Calculated properties

Ca$_2$FeWO$_6$ (space group R3), Ta-on-W substitution (TaW), 1 of 4 replaced by DFT-r2SCAN → a-axis lattice constant 5.517 Å, c 13.42 Å, mean distance between the dopant and its 6 nearest neighbours 1.985 Å, relative change in volume per atom 0.992 %